Computed values

- clean (010) face of orthorhombic NiSi (Pnma, shortest axis b), C atom (bonded to 3 H and In; one of 2 alike) of intact adsorbed InMe3, adsorbed at an areal density of 0.89/nm²: r2SCAN on r2SCAN+rVV10 geometries (remark: the thin slab distorts; the surface is metastable, as it has a lower form; partly dissociated, with a bond stretched by over 18%; at best metastable, as a reacted form is lower) Bader charge of C (ground state) -0.41 e, Bader charge of C (with the core hole, counting its charge) -1.19 e, adsorbate's gain of Bader electrons with the core hole (which overstates the charge transfer) 0.51
- O-precovered Ru(0001) (0.25 ML, hcp sites, 2×2), C atom (bonded to 3 H and C) of intact adsorbed butanal, adsorbed at an areal density of 0.99/nm²: r2SCAN on r2SCAN+rVV10 geometries Bader charge of C (ground state) 0.05 e, Bader charge of C (with the core hole, counting its charge) -1.09 e, adsorbate's gain of Bader electrons with the core hole (which overstates the charge transfer) 0.39
- bare (110) face of RuAl, C atom (in CH3; bonded to 3 H, and to 2 Ru of the surface) of reacted SiMe3(NHSiMe3) (split into C5H16NSi2 (on Ru) and CH3 (on Ru)), adsorbed at an areal density of 1.00/nm²: r2SCAN on r2SCAN+rVV10 geometries (remark: other products may be lower) Bader charge of C (ground state) -0.32 e, Bader charge of C (with the core hole, counting its charge) -1.11 e, adsorbate's gain of Bader electrons with the core hole (which overstates the charge transfer) 0.74
- α-Al2O3 (space group R-3c), C on Al's site, charge -1, atom: C with 3 O at 1.50 Å and 1 Al at 2.10 Å, part of the defect: r²SCAN Bader charge of C (ground state) 0.82 e
- amorphous SiO2 with a surface OH density of 4.1 nm⁻², C atom (in C12H33HfN4; bonded to 3 H and N; C-N 1.44 Å; one of 3 alike) of reacted Hf(NEtMe)4 (turned into C12H33HfN4 (with H from the slab, on O)), adsorbed at an areal density of 0.69/nm²: r2SCAN on r2SCAN+rVV10 geometries (remark: one small patch, and a learned potential made the glass; the surface is metastable, as it has a lower form; other products may be lower) Bader charge of C (ground state) 0.40 e, Bader charge of C (with the core hole, counting its charge) -0.77 e, adsorbate's gain of Bader electrons with the core hole (which overstates the charge transfer) 0.06, range of the initial-state C 1s shifts over the like atoms (highest less lowest) 0.14 eV
- amorphous HfO2 with 6.7 OH per nm², C atom (in C6H18HfN3; bonded to 3 H and N; one of 6 alike) of the adsorbed product of the step O-H* + Hf(NMe2)4 → O-Hf(NMe2)3* + HNMe2, coverage 0.84 per nm²: r2SCAN on r2SCAN+rVV10 geometries (remark: one small patch, and a learned potential made the glass; the product may have lower forms) Bader charge of C (ground state) 0.39 e, Bader charge of C (with the core hole, counting its charge) -0.74 e, adsorbate's gain of Bader electrons with the core hole (which overstates the charge transfer) 0.15, range of the initial-state C 1s shifts over the like atoms (highest less lowest) 0.36 eV
- bare (100) face of TiN, C atom (bonded to H, 2 C and Ru; one of 5 alike) of intact adsorbed (benzene)(1,3-cyclohexadiene)ruthenium, adsorbed at an areal density of 0.86/nm²: r2SCAN on r2SCAN+rVV10 geometries (remark: partly dissociated, with a bond stretched by over 18%) Bader charge of C (ground state) -0.07 e, Bader charge of C (with the core hole, counting its charge) -1.11 e, adsorbate's gain of Bader electrons with the core hole (which overstates the charge transfer) 0.76, range of the initial-state C 1s shifts over the like atoms (highest less lowest) 0.48 eV
- Mo(110), with half a layer of O in threefold hollows (2×1), C atom (bonded to 3 H and N; one of 8 alike) of intact adsorbed Hf(NMe2)4, coverage 0.89 per nm²: r2SCAN on r2SCAN+rVV10 geometries (remark: partly dissociated, with a bond stretched by over 18%; at best metastable, as a reacted form is lower; the hole is probably overscreened in this small cell; a charge-transfer final state, so the main line may lie higher) Bader charge of C (with the core hole, counting its charge) -0.79 e, adsorbate's gain of Bader electrons with the core hole (which overstates the charge transfer) 0.54
- Si(100)-(2×1), with one F on each dimer atom, C atom (in C5H13AlO; bonded to H, O and 2 C) of reacted AlMe2(OiPr) (turned into C5H13AlFO (with F from the slab, on Si)), coverage 0.85 per nm²: r2SCAN on r2SCAN+rVV10 geometries (remark: other products may be lower; less sure, as electrons probably drifted into a level that the hole pulls down) Bader charge of C (with the core hole, counting its charge) -0.61 e, adsorbate's gain of Bader electrons with the core hole (which overstates the charge transfer) 0.17
- adsorbate-free Ir(111), C atom (bonded to 2 H and 2 C; one of 2 alike) of intact adsorbed Ru(EtCp)2, adsorbed at an areal density of 0.98/nm²: r2SCAN on r2SCAN+rVV10 geometries (remark: partly dissociated, with a bond stretched by over 18%; at best metastable, as a reacted form is lower) Bader charge of C (ground state) 0.10 e, range of the initial-state C 1s shifts over the like atoms (highest less lowest) 0.18 eV
- pristine surface of amorphous InGaZnO4, C atom (bonded to F and 2 C, and to Zn of the surface) of intact adsorbed hexafluorobutadiene, adsorbed at an areal density of 0.86/nm²: r2SCAN on r2SCAN+rVV10 geometries (remark: one small patch, and a learned potential made the glass; a bond of the surface opens) Bader charge of C (ground state) 0.20 e, Bader charge of C (with the core hole, counting its charge) -0.51 e, adsorbate's gain of Bader electrons with the core hole (which overstates the charge transfer) 0.54
- adsorbate-free Co(0001), C atom (bonded to 3 H and N; one of 4 alike) of intact adsorbed SiMe2(NMe2)2, adsorbed at an areal density of 1.19/nm²: r2SCAN on r2SCAN+rVV10 geometries (remark: the hole is probably overscreened in this small cell) Bader charge of C (with the core hole, counting its charge) -0.81 e, adsorbate's gain of Bader electrons with the core hole (which overstates the charge transfer) 0.45
- 4H-SiC (space group P63mc), As on Si's site next to interstitial C, 4H polytype, charge -1, on the Si site with 4 C at 1.89 to 1.90 Å, atom: C with 1 C at 1.46 Å, 1 As at 1.74 Å and 2 Si at 1.94 to 1.96 Å, part of the defect: r²SCAN Bader charge of C (ground state) -1.46 e
- bare cubic TaN(100), distorted, C atom (bonded to H, 2 C and Hf; one of 5 alike) of intact adsorbed HfCp(NMe2)3, coverage 0.65 per nm²: r2SCAN on r2SCAN+rVV10 geometries (remark: the thin slab distorts; the surface is metastable, as it has a lower form; a bond of the surface opens; the hole is probably overscreened in this small cell; a charge-transfer final state, so the main line may lie higher) Bader charge of C (with the core hole, counting its charge) -1.29 e, adsorbate's gain of Bader electrons with the core hole (which overstates the charge transfer) 0.80
- zinc-blende ZnS(110), with one H2S for each top Zn, a third of them split into SH and H, C atom (in C6H18HfN3; bonded to 3 H and N; one of 6 alike) of the adsorbed product of the step S-H* + Hf(NMe2)4 → S-Hf(NMe2)3* + HNMe2, adsorbed at an areal density of 0.82/nm²: r2SCAN on r2SCAN+rVV10 geometries (remark: the surface is metastable, as it has a lower form; the product may have lower forms) Bader charge of C (ground state) 0.41 e, Bader charge of C (with the core hole, counting its charge) -0.74 e, adsorbate's gain of Bader electrons with the core hole (which overstates the charge transfer) 0.12, range of the initial-state C 1s shifts over the like atoms (highest less lowest) 0.27 eV
- beta-Si3N4 (space group P6_3/m), carbon atom occupying a nitrogen lattice site (CN), charge -1, on the N site with 3 Si at 1.73 to 1.74 Å, atom: C with 3 Si at 1.73 to 1.74 Å, part of the defect: r²SCAN Bader charge of C (ground state) -2.77 e